First-principles data

Within DFT (PBEsol), rhombohedral Co$_{2}$PtNi$_{2}$ (R3m, No. 160) ((0001)-plane biaxial strain: +1.2%) is found to have a density of states within about 0.2 eV of the Fermi level of 1.242 states/eV per atom, a spin polarisation near the Fermi level of -73.31 %, a largest spin moment on one atom of 1.768 μB and a mean in-plane stress, positive in tension of 5.713 GPa.

orthorhombic LiZrNbAg (Pmm2, No. 25) was studied in DFT (PBE), where its density of states within about 0.2 eV of the Fermi level equals 0.954 states/eV per atom.

Within DFT-LDA, tetragonal LiZn (P4/mmm, No. 123) is found to have a density of states within about 0.2 eV of the Fermi level of 0.289 states/eV per atom and a mean Fermi velocity of 10.87 10⁵ m/s.

cubic VPtSi (F$\bar{4}$3m, No. 216) was studied in r2SCAN meta-GGA, where its density of states within about 0.2 eV of the Fermi level equals 0.642 states/eV per atom, its mean Fermi velocity equals 1.800 10⁵ m/s, its spin polarisation near the Fermi level equals 100 % and its largest spin moment on one atom equals 1.128 μB.

monoclinic ordered Hf$_{0.2}$Ti$_{0.8}$N (C2/m, No. 12) was studied in r2SCAN meta-GGA, where its density of states within about 0.2 eV of the Fermi level equals 0.394 states/eV per atom.

tetragonal CuGeO$_{2}$ (P4/nmm, No. 129) was studied in r2SCAN meta-GGA, where its density of states within about 0.2 eV of the Fermi level equals 0.257 states/eV per atom.

hcp Cd (P63/mmc) was studied in DFT (PBE), where its density of states within about 0.2 eV of the Fermi level equals 0.339 states/eV per atom, its Drude plasma energy (in the basal plane) equals 8.081 eV, its Drude plasma energy (along c) equals 8.623 eV and its resistivity times mean free path, ρλ (along c) equals 10.08 10⁻¹⁶ Ω m².

tetragonal CoNiSi$_{4}$ (P4/mmm, No. 123) (P = 1.5 GPa) was studied in r2SCAN meta-GGA, where its density of states within about 0.2 eV of the Fermi level equals 0.171 states/eV per atom.

B2 ZrRu (Pm$\bar{3}$m, No. 221) was studied in WC, where its density of states within about 0.2 eV of the Fermi level equals 0.311 states/eV per atom and its mean Fermi velocity equals 6.894 10⁵ m/s.

tetragonal Mo$_{2}$ZrSi$_{2}$ (I4/mmm, No. 139) was studied in DFT (PBE), where its density of states within about 0.2 eV of the Fermi level equals 0.865 states/eV per atom.

Within DFT (PBE), monoclinic ordered Al$_{0.5}$InGa$_{0.5}$NAs (P2, No. 3) (-0.8% uniaxial strain parallel to [010]) is found to have a density of states within about 0.2 eV of the Fermi level of 0.142 states/eV per atom, an energy relative to the unstrained cell of 0.146 meV/atom and a uniaxial stress, positive in tension of -0.415 GPa.

Within DFT (PBEsol), trigonal LiCu$_{2}$ (P$\bar{3}$m1, No. 164) (in the LiAg$_{2}$ lattice) is found to have a density of states within about 0.2 eV of the Fermi level of 0.358 states/eV per atom and a mean Fermi velocity of 8.761 10⁵ m/s.